First-principles data

HSE06 run on Ni4WP16 in C2/c, #15 finished: theoretical VBM–CBM gap = 0.00 eV